Relaxed structures from a DFT study of Zr at the coincidence interface of Cu(111) with C-terminated 3C-SiC(-1-1-1)

They can include metastable forms and reference structures, such as a clean host or a free molecule. Learned potentials proposed many of the starting structures, and made any amorphous part.

A slab (C36Cu91Si36Zr, net moment 4.8 μB), relaxed in r2SCAN with the first 31 atoms held:
164
Lattice="8.8487 2.1895 0 -6.3205 6.5684 0 0 0 35.66" pbc="T T F"
C 0.001 0 13.914
C 5.888 1.47 13.917
C -2.095 2.189 13.915
C 0.859 2.925 13.917
C 3.794 3.649 13.915
C -1.263 5.109 13.92
C 1.683 5.848 13.915
C 4.634 6.553 13.917
C -3.376 7.29 13.915
Si -0.4 1.71 14.564
Si 2.542 2.425 14.586
Si 5.479 3.177 14.586
Si -2.523 3.885 14.578
Si 0.427 4.629 14.578
Si 3.36 5.345 14.586
Si -4.638 6.062 14.564
Si -1.692 6.812 14.578
Si 1.25 7.555 14.564
Cu 0.001 0 16.609
Cu 1.297 2.202 16.744
Cu 6.296 2.211 16.744
Cu 3.789 6.535 16.744
Cu -1.202 2.198 16.786
Cu 3.759 2.184 16.779
Cu 2.542 4.412 16.779
Cu 5.08 4.352 16.779
Cu -3.814 6.511 16.786
Cu 1.227 6.617 16.786
Cu -2.509 4.326 16.877
Cu 0.038 4.421 16.877
Cu -1.317 6.58 16.877
Zr 5.098 4.903 5.092
C 3.833 3.686 6.291
C 6.696 4.382 6.323
C -1.276 5.095 6.317
C 4.639 6.52 6.323
C 0.841 2.929 6.483
C 1.677 5.83 6.529
C -3.36 7.295 6.483
C -0.429 8.017 6.528
C 2.522 8.75 6.479
Si -0.447 1.711 6.903
Si 2.553 2.456 6.894
Si 0.35 4.637 6.901
Si -4.626 6.054 6.903
Si -1.672 6.738 6.901
Si 5.481 3.124 7.049
Si -2.446 3.969 7.017
Si 3.336 5.355 7.049
Si 1.262 7.538 6.954
C -0.431 1.706 8.843
C 2.538 2.443 8.837
C -4.631 6.071 8.843
C 5.474 3.169 8.91
C -2.533 3.884 8.892
C 0.426 4.623 8.868
C 3.381 5.347 8.91
C -1.686 6.814 8.867
C 1.266 7.542 8.891
Si 1.267 1.218 9.455
Si 4.206 1.933 9.499
Si 7.172 2.679 9.505
Si -0.832 3.408 9.497
Si 2.096 4.13 9.499
Si 5.064 4.869 9.534
Si -2.946 5.601 9.497
Si -0.007 6.32 9.495
Si 2.955 7.062 9.505
C 1.266 1.217 11.365
C 4.208 1.946 11.392
C 7.167 2.678 11.393
C -0.836 3.405 11.391
C 2.11 4.136 11.392
C 5.061 4.863 11.409
C -2.951 5.592 11.391
C -0.002 6.328 11.393
C 2.953 7.057 11.393
Si 0.005 0.004 12.014
Si 5.896 1.463 12.022
Si -2.097 2.191 12.028
Si 0.851 2.917 12.02
Si 3.792 3.647 12.028
Si -1.262 5.109 12.027
Si 1.683 5.842 12.022
Si 4.636 6.566 12.029
Si -3.375 7.294 12.02
Cu 0.018 1.449 18.832
Cu -5.07 5.824 18.833
Cu 1.263 8.043 18.833
Cu 2.539 1.443 18.871
Cu 5.06 1.477 18.89
Cu -1.25 3.642 18.9
Cu 1.283 3.633 18.889
Cu 3.793 3.645 18.887
Cu 6.327 3.66 18.87
Cu -2.536 5.824 18.9
Cu -0.003 5.848 18.901
Cu 2.514 5.833 18.871
Cu 5.038 5.826 18.889
Cu 1.262 0.716 20.917
Cu -2.532 2.914 20.944
Cu 0.008 2.903 20.937
Cu 2.535 2.902 20.945
Cu 5.059 2.921 20.946
Cu 7.589 2.915 20.918
Cu -3.806 5.098 20.937
Cu 1.263 5.097 20.946
Cu 3.78 5.099 20.944
Cu -2.526 7.291 20.945
Cu 0.002 7.302 20.94
Cu 2.521 7.294 20.918
Cu -1.265 5.1 20.953
Cu -1.268 2.175 22.996
Cu 1.261 2.17 22.998
Cu 3.793 2.175 23.005
Cu 6.321 2.181 22.998
Cu -2.538 4.368 23.002
Cu -0.005 4.362 23.002
Cu 2.52 4.36 23.005
Cu 5.049 4.369 23.005
Cu -3.8 6.554 22.997
Cu -1.266 6.558 23.002
Cu 1.26 6.556 22.997
Cu 3.78 6.555 22.998
Cu 2.523 8.744 22.992
Cu -0.008 1.444 25.063
Cu 2.522 1.444 25.065
Cu 5.052 1.445 25.066
Cu -1.274 3.634 25.065
Cu 1.254 3.631 25.066
Cu 3.784 3.634 25.066
Cu 6.312 3.636 25.064
Cu -5.065 5.824 25.063
Cu -2.536 5.826 25.065
Cu -0.007 5.823 25.065
Cu 2.518 5.822 25.064
Cu 5.046 5.826 25.065
Cu 1.257 8.014 25.063
Cu 1.254 0.707 27.12
Cu -2.542 2.898 27.122
Cu -0.014 2.895 27.122
Cu 2.516 2.897 27.122
Cu 5.045 2.897 27.122
Cu 7.573 2.897 27.12
Cu -3.803 5.088 27.122
Cu -1.275 5.086 27.123
Cu 1.253 5.085 27.123
Cu 3.781 5.088 27.122
Cu -2.537 7.277 27.123
Cu -0.009 7.275 27.123
Cu 2.517 7.276 27.121
Cu -1.277 2.165 29.163
Cu 1.251 2.166 29.163
Cu 3.78 2.165 29.164
Cu 6.308 2.164 29.163
Cu -2.54 4.355 29.165
Cu -0.012 4.354 29.166
Cu 2.517 4.355 29.164
Cu 5.044 4.354 29.163
Cu -3.803 6.545 29.164
Cu -1.275 6.543 29.165
Cu 1.253 6.543 29.164
Cu 3.781 6.545 29.163
Cu 2.516 8.734 29.163

A slab (C36Cu90Si36Zr, net moment 8.8 μB), relaxed in r2SCAN with the first 31 atoms held:
163
Lattice="8.8487 2.1895 0 -6.3205 6.5684 0 0 0 35.66" pbc="T T F"
C 0.001 0 13.914
C 5.888 1.47 13.917
C -2.095 2.189 13.915
C 0.859 2.925 13.917
C 3.794 3.649 13.915
C -1.263 5.109 13.92
C 1.683 5.848 13.915
C 4.634 6.553 13.917
C -3.376 7.29 13.915
Si -0.4 1.71 14.564
Si 2.542 2.425 14.586
Si 5.479 3.177 14.586
Si -2.523 3.885 14.578
Si 0.427 4.629 14.578
Si 3.36 5.345 14.586
Si -4.638 6.062 14.564
Si -1.692 6.812 14.578
Si 1.25 7.555 14.564
Cu 0.001 0 16.609
Cu 1.297 2.202 16.744
Cu 6.296 2.211 16.744
Cu 3.789 6.535 16.744
Cu -1.202 2.198 16.786
Cu 3.759 2.184 16.779
Cu 2.542 4.412 16.779
Cu 5.08 4.352 16.779
Cu -3.814 6.511 16.786
Cu 1.227 6.617 16.786
Cu -2.509 4.326 16.877
Cu 0.038 4.421 16.877
Cu -1.317 6.58 16.877
C 2.951 0.729 6.502
C -2.105 2.188 6.502
C 0.844 2.919 6.502
C 3.794 3.648 6.502
C -4.211 4.378 6.502
C -1.262 5.108 6.503
C 1.688 5.838 6.502
C -6.319 6.568 6.502
C -0.42 8.027 6.502
Si -0.42 1.702 6.937
Si 2.53 2.433 6.938
Si 5.479 3.161 6.938
Si -2.526 3.891 6.939
Si 0.423 4.622 6.939
Si 3.373 5.351 6.938
Si -4.633 6.081 6.937
Si -1.684 6.811 6.938
Si 1.266 7.541 6.937
C -0.42 1.703 8.881
C 2.529 2.433 8.882
C 5.479 3.161 8.882
C -2.526 3.891 8.882
C 0.423 4.623 8.882
C 3.374 5.352 8.882
C -4.633 6.081 8.881
C -1.685 6.811 8.882
C 1.265 7.541 8.881
Si 1.266 1.216 9.496
Si 4.214 1.945 9.498
Si 7.165 2.676 9.496
Si -0.839 3.406 9.498
Si 2.109 4.137 9.498
Si 5.059 4.864 9.498
Si -2.948 5.593 9.498
Si 0 6.326 9.498
Si 2.951 7.055 9.496
C 1.266 1.216 11.392
C 4.211 1.945 11.393
C 7.165 2.676 11.391
C -0.837 3.407 11.394
C 2.11 4.139 11.393
C 5.061 4.863 11.393
C -2.949 5.591 11.394
C -0.001 6.328 11.394
C 2.951 7.055 11.391
Si 0.001 0 12.016
Si 5.897 1.464 12.023
Si -2.1 2.19 12.023
Si 0.85 2.92 12.023
Si 3.794 3.649 12.024
Si -1.262 5.109 12.029
Si 1.684 5.843 12.023
Si 4.634 6.563 12.024
Si -3.372 7.293 12.023
Cu 0.017 1.45 18.832
Cu -5.071 5.825 18.831
Cu 1.262 8.044 18.831
Cu 2.538 1.444 18.871
Cu 5.058 1.477 18.889
Cu -1.251 3.643 18.9
Cu 1.283 3.634 18.888
Cu 3.793 3.646 18.888
Cu 6.325 3.66 18.869
Cu -2.538 5.826 18.898
Cu -0.004 5.848 18.901
Cu 2.513 5.834 18.869
Cu 5.037 5.827 18.889
Cu 1.26 0.717 20.915
Cu -2.534 2.913 20.941
Cu 0.009 2.905 20.934
Cu 2.535 2.902 20.947
Cu 5.056 2.921 20.947
Cu 7.585 2.916 20.916
Cu -3.808 5.101 20.935
Cu -1.269 5.103 20.95
Cu 1.262 5.098 20.943
Cu 3.778 5.101 20.944
Cu -2.527 7.293 20.947
Cu 0.002 7.303 20.938
Cu 2.519 7.296 20.916
Cu -1.268 2.176 22.988
Cu 1.261 2.17 22.997
Cu 3.791 2.175 23.017
Cu 6.318 2.182 22.998
Cu -2.542 4.367 22.994
Cu -0.008 4.365 22.994
Cu 2.519 4.36 23.006
Cu 5.045 4.369 23.003
Cu -3.802 6.556 22.996
Cu -1.267 6.56 23.001
Cu 1.259 6.557 22.995
Cu 3.777 6.557 22.996
Cu 2.52 8.745 22.99
Cu -1.277 3.633 25.047
Cu -0.008 1.444 25.058
Cu 2.52 1.444 25.074
Cu 5.05 1.446 25.075
Cu 1.253 3.629 25.06
Cu 3.78 3.632 25.076
Cu 6.308 3.635 25.058
Cu -5.068 5.824 25.061
Cu -2.538 5.827 25.059
Cu -0.011 5.824 25.059
Cu 2.516 5.822 25.064
Cu 5.042 5.824 25.058
Cu 1.255 8.013 25.063
Cu 1.253 0.709 27.122
Cu -2.538 2.9 27.106
Cu -0.021 2.902 27.106
Cu 7.579 2.904 27.107
Cu -3.803 5.079 27.109
Cu -1.279 5.081 27.107
Cu 1.241 5.089 27.11
Cu 3.779 5.086 27.124
Cu -0.013 7.277 27.125
Cu 2.515 7.277 27.128
Cu 2.524 2.892 27.159
Cu 5.033 2.891 27.157
Cu -2.54 7.289 27.158
Cu 1.169 2.144 29.166
Cu -1.309 2.171 29.165
Cu 6.383 2.18 29.167
Cu -0.005 4.327 29.165
Cu -2.524 4.378 29.165
Cu 2.462 4.417 29.17
Cu 5.061 4.433 29.169
Cu -3.835 6.469 29.167
Cu -1.22 6.487 29.167
Cu 3.76 6.526 29.179
Cu 1.241 6.569 29.18
Cu 2.538 8.73 29.179
Zr 3.776 2.164 29.594

A slab (C36Cu90Si36Zr, net moment 4.8 μB), relaxed in r2SCAN with the first 31 atoms held:
163
Lattice="8.8487 2.1895 0 -6.3205 6.5684 0 0 0 35.66" pbc="T T F"
C 0.001 0 13.914
C 5.888 1.47 13.917
C -2.095 2.189 13.915
C 0.859 2.925 13.917
C 3.794 3.649 13.915
C -1.263 5.109 13.92
C 1.683 5.848 13.915
C 4.634 6.553 13.917
C -3.376 7.29 13.915
Si -0.4 1.71 14.564
Si 2.542 2.425 14.586
Si 5.479 3.177 14.586
Si -2.523 3.885 14.578
Si 0.427 4.629 14.578
Si 3.36 5.345 14.586
Si -4.638 6.062 14.564
Si -1.692 6.812 14.578
Si 1.25 7.555 14.564
Cu 0.001 0 16.609
Cu 1.297 2.202 16.744
Cu 6.296 2.211 16.744
Cu 3.789 6.535 16.744
Cu -1.202 2.198 16.786
Cu 3.759 2.184 16.779
Cu 2.542 4.412 16.779
Cu 5.08 4.352 16.779
Cu -3.814 6.511 16.786
Cu 1.227 6.617 16.786
Cu -2.509 4.326 16.877
Cu 0.038 4.421 16.877
Cu -1.317 6.58 16.877
Zr 4.254 1.983 5.092
C 2.989 0.767 6.291
C 5.852 1.463 6.323
C 3.795 3.601 6.323
C 6.729 4.365 6.318
C -0.002 0.009 6.482
C 0.833 2.912 6.529
C -4.203 4.375 6.483
C -1.271 5.098 6.53
C 1.68 5.831 6.479
Si -0.493 1.717 6.901
Si -2.515 3.819 6.902
Si 3.38 5.324 6.903
Si -4.61 6.105 6.893
Si 1.238 7.549 6.903
Si 2.491 2.437 7.049
Si 5.559 3.239 7.016
Si 0.419 4.619 6.956
Si -1.682 6.774 7.05
C 3.376 5.341 8.843
C -4.624 6.091 8.837
C 1.254 7.544 8.843
C -0.418 1.703 8.867
C 2.536 2.429 8.91
C 5.471 3.155 8.892
C -2.526 3.894 8.868
C 0.424 4.624 8.893
C -1.69 6.819 8.911
Si 1.253 1.209 9.498
Si 4.218 1.95 9.534
Si 7.172 2.678 9.495
Si -0.847 3.4 9.495
Si 2.112 4.145 9.507
Si 5.061 4.871 9.496
Si -2.956 5.582 9.5
Si 0.008 6.33 9.508
Si 2.952 7.056 9.455
C 1.266 1.213 11.39
C 4.212 1.946 11.41
C 7.166 2.674 11.389
C -0.837 3.407 11.393
C 2.111 4.141 11.395
C 5.059 4.864 11.391
C -2.953 5.592 11.393
C 0 6.33 11.396
C 2.951 7.056 11.365
Si 5.9 1.465 12.029
Si -2.1 2.19 12.022
Si 0.849 2.919 12.022
Si 3.795 3.652 12.029
Si -1.264 5.108 12.028
Si 1.687 5.847 12.021
Si -6.318 6.565 12.013
Si 4.631 6.564 12.02
Si -3.374 7.291 12.027
Cu 0.018 1.45 18.833
Cu -5.07 5.825 18.832
Cu 1.263 8.044 18.833
Cu 2.539 1.444 18.87
Cu 5.06 1.478 18.889
Cu -1.25 3.644 18.9
Cu 1.282 3.634 18.891
Cu 3.793 3.647 18.887
Cu 6.327 3.662 18.871
Cu -2.535 5.825 18.9
Cu -0.003 5.849 18.901
Cu 2.514 5.834 18.871
Cu 5.038 5.828 18.889
Cu 1.262 0.716 20.916
Cu -2.533 2.916 20.945
Cu 0.007 2.903 20.938
Cu 2.534 2.902 20.945
Cu 5.057 2.923 20.946
Cu 7.587 2.916 20.918
Cu -3.805 5.101 20.937
Cu 1.263 5.097 20.946
Cu 3.78 5.1 20.944
Cu -2.525 7.293 20.945
Cu 0.002 7.303 20.939
Cu 2.521 7.295 20.917
Cu -1.265 5.102 20.954
Cu -1.27 2.178 22.998
Cu 1.262 2.17 22.999
Cu 3.792 2.178 23.012
Cu 6.317 2.183 22.998
Cu -2.538 4.372 23.002
Cu -0.004 4.363 23.003
Cu 2.521 4.361 23.004
Cu 5.047 4.372 23.006
Cu -3.799 6.56 22.996
Cu -1.265 6.562 23.003
Cu 1.26 6.557 22.994
Cu 3.781 6.559 22.994
Cu 2.521 8.747 22.989
Cu -0.01 1.443 25.061
Cu 2.524 1.447 25.075
Cu 5.05 1.447 25.076
Cu -1.274 3.635 25.062
Cu 1.26 3.627 25.064
Cu 3.784 3.633 25.076
Cu 6.305 3.634 25.062
Cu -5.065 5.829 25.056
Cu -2.535 5.835 25.064
Cu -0.005 5.824 25.062
Cu 2.521 5.822 25.057
Cu 5.045 5.83 25.062
Cu 1.254 8.013 25.056
Cu 1.26 0.714 27.119
Cu -2.54 2.896 27.111
Cu -0.011 2.901 27.112
Cu 7.569 2.9 27.106
Cu -3.8 5.093 27.108
Cu -1.278 5.088 27.113
Cu 1.254 5.082 27.109
Cu 3.782 5.082 27.119
Cu -0.017 7.279 27.121
Cu 2.517 7.278 27.105
Cu 2.536 2.887 27.157
Cu 5.026 2.888 27.155
Cu -2.536 7.302 27.159
Cu 1.228 2.167 29.131
Cu 6.334 2.165 29.129
Cu 2.506 4.38 29.131
Cu 5.056 4.378 29.132
Cu -3.817 6.528 29.131
Cu -1.26 6.524 29.134
Cu -1.285 2.167 29.159
Cu -0.007 4.348 29.161
Cu -2.536 4.365 29.16
Cu 3.779 6.542 29.157
Cu 1.251 6.551 29.159
Cu 2.523 8.735 29.157

A slab (C36Cu90Si36Zr, net moment 8.8 μB), relaxed in r2SCAN with the first 31 atoms held:
163
Lattice="8.8487 2.1895 0 -6.3205 6.5684 0 0 0 35.66" pbc="T T F"
C 0.001 0 13.914
C 5.888 1.47 13.917
C -2.095 2.189 13.915
C 0.859 2.925 13.917
C 3.794 3.649 13.915
C -1.263 5.109 13.92
C 1.683 5.848 13.915
C 4.634 6.553 13.917
C -3.376 7.29 13.915
Si -0.4 1.71 14.564
Si 2.542 2.425 14.586
Si 5.479 3.177 14.586
Si -2.523 3.885 14.578
Si 0.427 4.629 14.578
Si 3.36 5.345 14.586
Si -4.638 6.062 14.564
Si -1.692 6.812 14.578
Si 1.25 7.555 14.564
Cu 0.001 0 16.609
Cu 1.297 2.202 16.744
Cu 6.296 2.211 16.744
Cu 3.789 6.535 16.744
Cu -1.202 2.198 16.786
Cu 3.759 2.184 16.779
Cu 2.542 4.412 16.779
Cu 5.08 4.352 16.779
Cu -3.814 6.511 16.786
Cu 1.227 6.617 16.786
Cu -2.509 4.326 16.877
Cu 0.038 4.421 16.877
Cu -1.317 6.58 16.877
C 0.002 0 6.5
C 2.951 0.731 6.5
C 5.9 1.46 6.5
C -2.105 2.19 6.5
C 0.844 2.92 6.5
C 3.794 3.65 6.5
C -4.212 4.379 6.5
C -1.262 5.109 6.501
C 1.688 5.839 6.5
Si -0.42 1.703 6.936
Si 2.53 2.434 6.936
Si 5.479 3.163 6.936
Si -2.526 3.892 6.937
Si 0.423 4.623 6.937
Si 3.373 5.352 6.936
Si -4.633 6.082 6.936
Si -1.684 6.812 6.937
Si 1.266 7.542 6.936
C -0.42 1.704 8.88
C 2.529 2.434 8.88
C 5.479 3.162 8.88
C -2.526 3.892 8.881
C 0.423 4.624 8.881
C 3.374 5.353 8.88
C -4.633 6.082 8.88
C -1.685 6.812 8.881
C 1.265 7.542 8.88
Si 1.266 1.217 9.495
Si 4.214 1.946 9.496
Si 7.165 2.676 9.495
Si -0.84 3.407 9.497
Si 2.109 4.138 9.496
Si 5.059 4.865 9.496
Si -2.948 5.594 9.497
Si 0 6.327 9.497
Si 2.951 7.055 9.495
C 1.266 1.216 11.39
C 4.211 1.946 11.393
C 7.165 2.677 11.391
C -0.837 3.407 11.393
C 2.11 4.14 11.392
C 5.061 4.863 11.393
C -2.949 5.592 11.393
C -0.001 6.329 11.393
C 2.951 7.055 11.391
Si 0.002 0 12.016
Si 5.897 1.465 12.023
Si -2.1 2.191 12.022
Si 0.85 2.92 12.023
Si 3.794 3.649 12.023
Si -1.262 5.109 12.028
Si 1.684 5.843 12.022
Si 4.634 6.564 12.023
Si -3.372 7.293 12.023
Cu 0.017 1.449 18.832
Cu -5.073 5.827 18.828
Cu 1.262 8.044 18.836
Cu 2.539 1.444 18.871
Cu 5.059 1.479 18.89
Cu -1.251 3.643 18.9
Cu 1.283 3.633 18.89
Cu 3.793 3.646 18.891
Cu 6.326 3.661 18.87
Cu -2.535 5.825 18.902
Cu -0.004 5.848 18.901
Cu 2.513 5.832 18.867
Cu 5.04 5.828 18.885
Cu 1.261 0.719 20.917
Cu -2.532 2.916 20.944
Cu 0.007 2.904 20.937
Cu 2.535 2.903 20.946
Cu 5.058 2.922 20.949
Cu 7.587 2.917 20.919
Cu -3.813 5.104 20.931
Cu 1.261 5.098 20.946
Cu 3.786 5.104 20.938
Cu -2.525 7.292 20.949
Cu 0.001 7.304 20.943
Cu 2.518 7.288 20.911
Cu -1.266 5.102 20.955
Cu -1.268 2.179 22.997
Cu 1.259 2.173 22.999
Cu 3.792 2.178 23.014
Cu 6.32 2.184 23.006
Cu -2.55 4.378 22.986
Cu -0.007 4.362 23.004
Cu 2.531 4.367 22.99
Cu 5.054 4.372 23.009
Cu -3.803 6.563 22.999
Cu -1.267 6.558 23.01
Cu 1.255 6.552 23.001
Cu 3.778 6.558 22.997
Cu 2.52 8.733 22.976
Cu -0.009 1.422 25.053
Cu 5.053 1.448 25.074
Cu 2.512 1.457 25.082
Cu -1.295 3.649 25.055
Cu 1.274 3.644 25.056
Cu 3.8 3.642 25.067
Cu 6.326 3.643 25.08
Cu -5.065 5.822 25.058
Cu -2.547 5.839 25.064
Cu -0.01 5.81 25.083
Cu 2.522 5.828 25.061
Cu 5.041 5.832 25.061
Cu 1.254 8 25.062
Cu 1.328 0.658 27.143
Cu 7.544 2.823 27.142
Cu -2.625 2.87 27.146
Cu 2.602 2.92 27.148
Cu 5.069 2.894 27.139
Cu -3.789 5.065 27.129
Cu 3.75 5.101 27.13
Cu -1.329 5.159 27.147
Cu 1.267 5.182 27.15
Cu -2.538 7.31 27.139
Cu -0.029 7.267 27.14
Cu 2.539 7.309 27.128
Zr -0.012 2.902 27.372
Cu -0.006 0.021 29.179
Cu 3.796 2.166 29.206
Cu 6.298 2.167 29.204
Cu -2.51 4.345 29.183
Cu 2.489 4.35 29.184
Cu 5.016 4.356 29.192
Cu -3.78 6.534 29.189
Cu -1.272 6.567 29.205
Cu 1.264 6.583 29.191
Cu 3.784 6.555 29.171
Cu 1.301 2.145 29.494
Cu -1.323 2.151 29.496
Cu -0.005 4.419 29.493
